Computed values

FrTl2F7 in Cmmm, neutral H at an interstitial site (H_i), 30-atom supercell, referenced to the pure elements by PBEsol → ΔE_f 2.29 eV
TaNbMo2S8 in Pmm2, neutral S interstitial, 24-atom cell, from the pure elements by LDA (remark: doubtful: it includes the strain energy of another functional's geometry) → ΔE_f 1.05 eV